Computed values

When the recoil ejection of MoCl from the surface of clean Mo(110) + 1.2 Cl/nm² (MoCl kicked as a unit along the outward surface normal, shared ligands included, bound by 10 Mo-Mo and 2 Cl-Mo bonds, Mo 1.92 Å below the topmost atom, 0.84 nm² supercell, T = 0 K, one 9.083 eV recoil trajectory) is calculated with r2SCAN molecular dynamics, the peak restoring force on the MoCl group is 3.17 eV/Å, the MoCl rise at max. force is 0.90 angstrom, the θ of ejected MoCl (from the normal, on clearing the surface) is 14 °, the in-plane translational energy of MoCl on leaving the surface is 0.01 eV, the kinetic part of the MoCl rovibrational energy at escape is 0.47 eV and the slab kinetic energy as MoCl clears the surface is 0.27 eV. When an Al-on-Hf substitution (AlHf) in ordered Hf$_{0.5}$Zr$_{0.5}$O$_2$ (space group Pc) (total magnetic moment 2 μB for q = +1 and 1 μB for q = 0) is calculated with DFT-r2SCAN (remark: the same atoms are lower as another defect; one charge would lose its carrier to a band; the host also self-traps holes; from an extrapolated curve; such barriers missed their lab check, and real ones can be far lower), the classical barrier for hole capture at charge state 0 (configuration-coordinate diagram) is 0.32 eV and the non-radiative hole-capture barrier by Marcus theory, starting from charge state 0 is 0.33 eV. When the vapor-phase conversion of RuCl4 into RuHCl5 via HCl oxidative addition is calculated with PW6B95-D3(BJ) on a saddle from the learned potential OrbMol-v2 (remark: not checked against measurements; DFT didn't confirm this saddle; a ground state's spin is unsure), the relative electronic energy of the TS, triplet path, referenced to infinitely separated reactants is 191.4 kJ mol⁻¹. When an O atom (bonded to 4 Ga; 3.43 Å from the defect) at interstitial H (charge +1; as a hydroxyl; nearest metals Ga at 2.3 Å, Ga at 2.8 Å, Ga at 2.9 Å, Zn at 2.9 Å and Ga at 3.1 Å) in a-GaZnO (Ga:Zn = 5:1) is calculated with HSE06 on r2SCAN geometries (remark: such values missed their lab check; a learned potential made the glass), the NQCC C_Q for ¹⁷O is 3.82 MHz. When gaseous Re(NMe2) (name: (dimethylamido)rhenium) is calculated with binary-encounter-Bethe (BEB) theory on G0W0 levels//ωB97X-D3(BJ) (remark: not checked against measurements), the electron-impact ionisation rate coefficient for Maxwellian electrons at kT = 2 eV is 1.9e-15 m³/s, the electron-impact ionisation rate coefficient for Maxwellian electrons at kT = 3 eV is 9.1e-15 m³/s, the electron-impact ionisation rate coefficient for Maxwellian electrons at kT = 5 eV is 3.9e-14 m³/s and the electron-impact ionisation rate coefficient for Maxwellian electrons at kT = 10 eV is 1.5e-13 m³/s. We ran DFT-r2SCAN on vacancy-mediated migration of In in purple plague (AuAl$_2$) (space group Fm$\bar{3}$m) (occupying the Al lattice site, associated with a missing Al atom) and found that its Bader atomic charge of indium in the transition-state configuration is 0.55 e, its m_In at the TS is 0 μ_B, its relaxation volume at the saddle point is 8.9 Å^3, its minimum In-Au distance at the transition state is 2.70 angstrom and its minimum In-Al distance at the transition state is 3.03 angstrom. When CH$_3$CH(CH$_3$)NCHCNCH(CH$_3$)CH$_3$ adsorbed on (100)-oriented CoSi with Co/Si termination after predeposition of 12.8 Si atoms/nm² (1.56 nm² surface supercell) is calculated with r2SCAN+rVV10//rev-vdW-DF2 (remark: the same calculation in rev-vdW-DF2 missed its lab check on clean surfaces; the slab's lower magnetic state isn't used), the E$_{form}$ (ref. CH$_4$(g), NH$_3$(g), H$_2$(g)) is 6.91 eV and the adsorption energy relative to that on the clean surface (positive = destabilized) is 0.68 eV. We ran RPBE//rev-vdW-DF2 on HCO* on Rh(111) with C5H5 preadsorbed at 1.3 nm⁻² (1.57 nm² surface supercell) (remark: the same calculation in rev-vdW-DF2 missed its lab check on clean surfaces) and found that its E$_{form}$ (ref. CH$_4$(g), H$_2$O(g), H$_2$(g)) is 1.93 eV. We ran r2SCAN+rVV10 on the etch step (*O)SiF3 + CH3F(g) → *OCH3 + SiF4(g) (CH3F breaking the last Si-O back bond; once the site has reacted with 1 HF) on α-quartz SiO$_2$(0001) slab terminated with 9.7 fluorine atoms per nm² (1.44 nm² supercell) (remark: one edge is a state of the slab's back) and found that its highest occupied level of the slab relative to the vacuum level before reaction is -9.24 eV and its energy of the lowest unoccupied state of the initial slab, referenced to vacuum is -2.67 eV. When AlSb (space group F-43m) doped with Ge to 1.1×10²¹ cm⁻³ (6.25% substitution of Sb) (periodically arranged neutral impurities, cell dimensions from r2SCAN+rVV10 for the undoped crystal, no spin-orbit interaction) is calculated with TASK on r2SCAN geometries (remark: the same calculation in HSE06 missed its lab check), the hole optical effective mass is 0.434 m_0 and the bare plasma frequency ω$_p$ is 1.84 eV. When an O atom (bonded to 4 In; 2.65 Å from the defect) at interstitial H (charge -1; as H on metal; nearest metals In at 1.9 Å, In at 2.0 Å, In at 2.8 Å, In at 3.0 Å and In at 3.3 Å) in amorphous In$_2$O$_3$ is calculated with DFT-r2SCAN (remark: not checked against measurements; a learned potential made the glass; usually not the lowest form at this charge; without the cell's charged background, about 0.2 eV higher per unit of positive charge; with the core hole its sign may differ), the O 1s binding energy shift without final-state effects, relative to the O average in the defect-free film is 0.37 eV and the defect-induced initial-state shift in the O 1s binding energy of the same atom is 0.03 eV. When Co on Zr's site in monoclinic ZrO2 (space group P21/c) (charge 0, spin 5/2, about C1 symmetry, nucleus: Co with 6 O at 1.84 to 2.15 Å, part of the defect and with the most spin) is calculated with r2SCAN on HSE06 geometries, the Voronoi spin population of the atom is 3.100 electrons. We ran DFT-HSE06 on C on N's site next to Si on N's site in beta-Si3N4 (space group P63/m) (charge +1, spin 1/2, on the N site with 3 Si at a mean 1.73 Å and the N site with 3 Si at a mean 1.73 Å, about C1 symmetry, nucleus: Si with 1 C at 1.88 Å and 3 Si at 2.21 to 2.32 Å, part of the defect and with the most spin) (remark: this charge is never the stable one) and found that its Voronoi spin population of the atom is 0.321 electrons, its l = 0 projected spin population in the atom's PAW sphere is 0.001 electrons, its integrated p spin density inside the atomic PAW sphere is 0.161 electrons and its d contribution to the site's PAW-sphere spin magnetisation is 0.013 electrons. When an O atom (bonded to 4 In; 3.42 Å from the defect) at an O vacancy (charge +2; the missing O was bonded to 2 In and 2 Zn; nearest metals Zn at 2.4 Å, In at 2.6 Å, Zn at 2.6 Å, In at 2.7 Å and In at 3.3 Å) in a-InGaZnO (In:Ga:Zn = 5:1:3) is calculated with DFT-r2SCAN (remark: not checked against measurements; a learned potential made the glass; includes a lasting rearrangement of the glass; without the cell's charged background, about 0.2 eV higher per unit of positive charge; with the core hole its sign may differ), the O 1s binding energy shift without final-state effects, relative to the O average in the defect-free film is 0.10 eV and the defect-induced initial-state shift in the O 1s binding energy of the same atom is -0.13 eV. We ran r2SCAN+rVV10 on rock-salt MgO with 2 Ga for Mg and 1 Mg vacancy in 16 formula units (lowest arrangement found, stress-free, space group I4/mmm) (remark: not checked against measurements) and found that its effective co-ordination number of gallium is 5.7, its largest Ga displacement magnitude u$_{max}$ from ideal positions is 0.00 angstrom and its largest O displacement magnitude u$_{max}$ from ideal positions is 0.18 angstrom. When the reaction Ni(EtCp)2* → Ni(cyclo[C(CHCH3)CHCHCHCH])(EtCp)* + H* on Ni/Si-terminated NiSi(111) precovered with 1.3 (EtCp) per nm² (1.54 nm² surface supercell) is calculated with harmonic transition-state theory on RPBE//rev-vdW-DF2, the decadic logarithm of the forward rate coefficient in s⁻¹ at 200 °C is 7.3, the decadic logarithm of the forward rate coefficient in s⁻¹ at 300 °C is 8.4, the decadic logarithm of the forward rate coefficient in s⁻¹ at 400 °C is 9.3 and the log10 of the reverse reaction rate per site in s⁻¹ at unit coverages and 300 °C is 6.6.